DFT results

When the reaction C=C + HBr → C(Br)-CH of one molecule with one C=C bond in a-C:H network whose H atomic fraction is 36% (represented by C96H54) (at a representative double bond, C=C length 1.32 Å, attacked atom bonded to 3 C, far-end C bonded to 3 C making 116° and 126° with the bond) is calculated with r2SCAN+rVV10 (remark: the glass is a bond-switching model), the ZPE correction to the energy of the unreacted molecule next to the bond (relative to the free gas and bare glass) is 0.04 eV and the ZPVE contribution to the reaction energy ΔEr (w.r.t. the gas-phase reactant and guest-free glass) is 0.18 eV.
When a Ti atom occupying a Hf lattice site complexed with a N interstitial defect in baddeleyite-type hafnium oxide (total spin moment of 1 μB in the -2 charge state and 0 μB in the -3 charge state, with a metastable structure in the -2 charge state) is calculated with HISS + one-dimensional multiphonon theory with HSE06 coupling (remark: one charge is never the lowest (negative U); the same atoms are lower as another defect; the host also self-traps holes; from an extrapolated curve; other routes probably dominate; such values missed their lab check badly, and real capture can be far faster), the direct multiphonon hole capture cross-section at room temperature, charge state -3 is 2e-18 cm².
When the aqueous Ge(OH)-OGeOH + OH⁻ reaction (Ge–O cleavage, GeO cluster model) (with 3 extra explicit water molecules and 1 M etchant, via an associative route) is calculated with LC-ωPBE-D3(BJ)/SMD//B3LYP-D4 (remark: this method missed its lab check; the change with temperature is unreliable), the log10 k (Eyring, per bond, k in s⁻¹, 80 °C, 1 M etchant) is 1.7.
When one triplet O2 molecule in amorphous-phase MgSiO3 (at one cell's bottleneck, in a ring of 1 Mg, 4 Si and 5 O atoms, centred 1.8 Å from the nearest atom of the undisturbed glass, closest contact O to Mg 2.14 Å) is calculated with r2SCAN+rVV10 (remark: a learned potential made the glass; the search can miss sites where the gas takes an electron or reacts; a lower path may be missing), the length of the diffusive jump over the energy barrier is 6.3 Å, the max. net displacement of a matrix atom in the diffusion jump is 0.4 Å, the saddle-point energy of that single hop relative to its higher-energy endpoint (lower-precision settings) is 2.65 eV and the ETS − E(deeper site) for that single hop at coarser settings is 2.84 eV.
We ran DD-r2SCAN on a Mo atom occupying an In lattice site in zinc-blende indium phosphide (most stable geometry for each charge state) (remark: the spin is unsure) and found that its V_rel (q = 0) is -9.8 Å3, its formation energy sensitivity to equibiaxial tensile strain in the (001) plane for the defect with charge 0, ∂E_form/∂ε is 40 meV/% and its strain derivative of the defect formation energy under uniaxial tension along [110], charge state 0 is 20 meV/%.
We ran HSE06 on r2SCAN geometries on GaN (P63mc) with Sn on 2.78% of the N sites (1.2×10²¹ cm⁻³) (periodic array of neutral dopants, at the undoped r2SCAN lattice, no spin-orbit coupling) (remark: not checked against measurements) and found that its calculated mean energy of the third-lowest minority-spin impurity band in the gap (above the valence band edge) is 2.54 eV, its calculated bottom of the third-lowest minority-spin impurity band in the gap (above the valence band edge) is 2.48 eV, its calculated top of the third-lowest minority-spin impurity band in the gap (above the valence band edge) is 2.71 eV, its filling of the third-lowest minority-spin impurity band in the gap is 25 %, its share on Sn of the third-lowest minority-spin impurity band in the gap is 35 % and its share on Sn's neighbors of the third-lowest minority-spin impurity band in the gap is 24 %.
When the reaction chd* → cyclo[CH2CHCHCHCHCH]* + H* on Ir(111) precovered with 5.8 CO per nm² (1.03 nm² cell, chd: 1,3-cyclohexadiene) is calculated with RPBE//rev-vdW-DF2 (remark: the layer rearranges into a higher form than its reference, and a lower one may exist; any barrier to entering the layer is left out), the transition-state energy referenced to the vapour-phase reactant is 1.29 eV.
When the protonolysis reaction Sc(NH2)2Cl(g) + NH3(g) → Sc(NH2)3(g) + HCl(g) is calculated with collision-limit rate theory on ωB97M-V//ωB97X-D3(BJ) (remark: this method missed its lab check on rates; no saddle was found, and the real rate may be far lower; the pair may be trapped as a complex), the decadic logarithm of an upper limit on the reaction rate constant in cm³ per molecule per second at 100 °C in the high-pressure limit is -26.8, the decadic logarithm of an upper limit on the reaction rate constant in cm³ per molecule per second at 200 °C in the high-pressure limit is -23.1, the decadic logarithm of an upper limit on the reaction rate constant in cm³ per molecule per second at 300 °C in the high-pressure limit is -20.6 and the decadic logarithm of an upper limit on the reaction rate constant in cm³ per molecule per second at 400 °C in the high-pressure limit is -18.9.
We ran transition-state theory on r2SCAN+rVV10 on the reaction Si2H5* → SiH2* + SiH3* (decomposition of an adsorbed fragment; the group's SiH3 moves to a surface Si atom that is three or more bonds from its site, and its Si atom bonds to a surface Si atom that is two bonds from its site) at the two atoms of one dimer (Si-Si2H5 and Si-H) on otherwise clean Si(001)-2×1 (2.36 nm² cell) (remark: this method missed its lab check on barriers; a state with two lone dangling bonds may have a lower, spin-polarized form; other bonds change too; the reference surface relaxed to a lower form) and found that its log10 k (k in s⁻¹) at 400 °C is 2.2, its log10 k (k in s⁻¹) at 600 °C is 4.6, its log10 k (k in s⁻¹) at 800 °C is 6.1 and its log10 k (k in s⁻¹) at 1000 °C is 7.1.
When the transition state of the gas-phase insertion Ti(N(CH3)2)2Cl2 + SiCl2 → Ti(N(CH3)2)2(SiCl3)Cl (reaction path with 2S+1 = 1) is calculated with ωB97X-D3(BJ), the r(Ti–Cl) for the bond being broken is 2.38 Å, the MBO(Ti–Cl) for the breaking bond is 0.71, the d(Ti–Si) of the forming bond is 2.86 Å, the Mayer's bond order for the nascent titanium-silicon bond is 0.36, the d(Si–Cl) of the forming bond is 2.51 Å and the Mayer's bond order for the nascent silicon-chlorine bond is 0.47.
When the Ni adatom on freestanding monolayer 2H-MoS2 under 2% biaxial tensile strain is calculated with dielectric-dependent range-separated hybrid r2SCAN (remark: such values missed their lab check), the charge-state transition level (+1/0) referenced to the VBM is 0.49 eV, the charge-state transition level (+1/0) under the CBM is 1.74 eV and the absolute (+1/0) transition level (vacuum level = 0) is -6.01 eV.
When the reaction Zr(PEt3)* + 4 F* → Zr vacancy + ZrF4(PEt3)(g) at a top Zr atom (originally bonded to 6 F; already out on the surface, 6.4 Å from its lattice site) on fluorinated monoclinic ZrO2(-111), with 18.0 F per nm² (in a rebuilt form of the surface, 1.33 nm² cell) is calculated with r2SCAN+rVV10 (remark: not checked against measurements; a state may be metastable; the surface has many rebuilt forms, and lower ones may exist; the surface is metastable, as it has a lower form), the ΔE_des of the etch product is 3.50 eV.
When the reaction Al(CH3O)Cl* → Al(CH3O)* + Cl* on Al-terminated D023-ZrAl3(110) is calculated with optB88-vdW//rev-vdW-DF2 (remark: this method puts whole depositions too far uphill), the ΔE_rxn (species adsorbed separately) is 0.52 eV.
We ran PBEsol on HSE06 geometries on an Y atom occupying a La lattice site complexed with a H interstitial defect in hexagonal lanthanum oxide (P-3m1, trigonal) (charge 0, spin 1/2, about Cs symmetry, nucleus: O with 4 La at 2.35 to 2.43 Å and 1 H at 2.48 Å, 2.48 Å from the atom with the most spin) (remark: this charge is never the stable one) and found that its a_iso(¹⁷O) is -7.22 MHz, its anisotropic part b of the ¹⁷O hyperfine interaction (A∥ = a_iso + 2b) is -9.62 MHz, its nuclear quadrupole coupling constant of ¹⁷O is -0.39 MHz and its Voronoi atomic spin population ρ is 0.059 electrons.
When H* on Ru(10-15) with 7.4 pre-adsorbed CH3* per nm² (supercell area of 1.35 nm²) is calculated with rev-vdW-DF2, the minimum bond length from adsorbed-species hydrogen to surface ruthenium is 1.86 Å.
When the etch step (*O)SiF3 + HF(g) + NH3(g) → *OH + NH3(g) + SiF4(g) (HF breaking the last Si-O back bond, with NH3 as the proton's relay; once the site has reacted with 2 HF) on α-quartz SiO2(10-10) with 7.6 vicinal silanols per nm² (1.31 nm² cell) is calculated with transition-state theory on rev-vdW-DF2//r2SCAN+rVV10 (remark: r2SCAN+rVV10 missed its lab check on barriers; a higher saddle may lie on the way; a proton is already shared or passed in the adsorbed state; the products lie above the transition state), the log10 of the rate constant in s⁻¹ for reaction from the adsorbed state at 25 °C is -10.6, the log10 of the rate constant in s⁻¹ for reaction from the adsorbed state at 250 °C is -0.6 and the log10 of the rate constant in s⁻¹ for reaction from the adsorbed state at 600 °C is 4.8.
We ran r2SCAN on r2SCAN+rVV10 geometries on the reaction Si-C + H2S → Si-SH + H-C of one molecule with one Si-C bond in carbon-bridged OSG (SiCOH) with bridging CH2:O = 1:3 (model Si32C16O48H32) (scission of a representative 1.86 Å bond, with 2 O and 2 C around the attacked silicon and 2 H and 2 Si around the leaving carbon, whose other bonds lie 107°, 110° and 115° from it) (remark: not checked against measurements; the glass is a bond-switching model) and found that its E(pre-reaction complex) − E(empty glass) − E(free molecule) is -0.18 eV.
When the reaction Si-O + H2S → Si-SH + H-O of one molecule with one Si-O bond in borophosphosilicate glass (Si28B6P4O75, B:P:Si = 3:2:14) (at one 1.6 Å bond picked for a low product, with the attacked Si bonded to 4 O, and the leaving O to 1 B and 1 Si at an angle of 140° to the bond, in the product) is calculated with r2SCAN+rVV10 (remark: the glass is a bond-switching model), the distance between the attacked Si and the leaving O is 4.94 Å, the r(Si_attacked–S_molecule) is 2.10 Å, the distance between the S of the molecule and the transferred H is 3.72 Å and the distance of the transferred hydrogen atom from the leaving oxygen atom is 0.99 Å.
We ran RPBE + harmonic transition-state theory on rescaled r2SCAN geometries and vibrations on Br hopping between interstitial positions in Al3Ni2 (P-3m1, trigonal) (resting configuration: Br substituting for Ni, displaced Ni atom pushed off its site, minimum-diffusivity direction [001]) (remark: not checked against measurements; the lowest interstitial has a host atom off its site, which may take a high barrier to reach; one saddle of the network is mostly a move of host atoms, with an assumed prefactor; most of the impurity would be trapped at vacancies, so a measured diffusivity would be lower; reaching this path from the most stable site may cost more) and found that its log₁₀ D (D in m²/s) at 100 °C is -39.6, its log₁₀ D (D in m²/s) at 400 °C is -24.6, its log₁₀ D (D in m²/s) at 800 °C is -17.6, its activation energy for diffusion from the Arrhenius slope at 400 °C is 2.50 eV and its log₁₀ of the diffusivity prefactor in m²/s at 400 °C is -5.9.
When Ru diffusion via vacancies in AuAl2 (purple plague) (Fm-3m, cubic) (occupying the Al lattice site, associated with a missing Al atom) is calculated with PBEsol on r2SCAN geometries (remark: not checked against measurements), the solute–vacancy binding enthalpy at 0 K (positive when the pair is bound) is 1.64 eV.
We ran r2SCAN+rVV10 on the clean Ti-terminated TiN(111) surface with an adsorbed Nb_4 cluster (minimum-energy configuration found, non-reacted with the surface) (remark: this method missed its lab check; the slab's magnetism may be an artefact) and found that its energy per atom relative to the bulk metal is 0.79 eV, its Eb/n relative to isolated gas-phase atoms (positive = bound) is 5.97 eV and its fragmentation energy, N → 2 + 2 atoms, both fragments adsorbed is 0.79 eV.
We ran r2SCAN-D4/SMD//B3LYP-D4 on splitting of Si(OSiH3)2(OH)–CH3 (a cluster mimicking low-k organosilica) at the Si–C bond by HF and H3O⁺ acting together in water (associative mechanism, 3 additional explicit waters, preformed etchant complex at 1 mol/L) (remark: this method missed its lab check; the change with temperature is unreliable) and found that its log10 of the pseudo-first-order Eyring rate constant per bond in s⁻¹ at 80 °C and 1 mol/L preassociated etchant is -11.3.
We ran RPBE//rev-vdW-DF2 on the reaction RuCl2(CO)3* + AlH2* → RuCl(CO)3* + AlH2Cl* on Al/Ru-terminated RuAl(110) and found that its activation energy Ea (reference: reactants adsorbed separately) is 0.75 eV.
We ran HSE06 on r2SCAN geometries on an In atom (bonded to 6 O; to 7 O without the defect; 2.39 Å from the defect) at an O vacancy holding one H (charge +1; as H on metal; the missing O was bonded to 4 In; nearest metals In at 2.0 Å, In at 2.4 Å, In at 2.5 Å, In at 2.6 Å and In at 3.4 Å) in In2O3 with an amorphous structure (remark: such values missed their lab check, which had only other elements; a learned potential made the glass) and found that its ¹¹⁵In C_Q is 176 MHz.